First-principles data

With ωB97X-D3(BJ), we obtain for gaseous LaCl2(OSiMe3) (name: dichloro(trimethylsiloxo)lanthanum) a La-Cl distance (center to ligand) of 2.619 Å, a La-O distance of 2.145 Å, a Cl-La-Cl angle of 121 degrees, a smallest Cl-La-O angle of 114 degrees and a largest Cl-La-O angle of 115 degrees.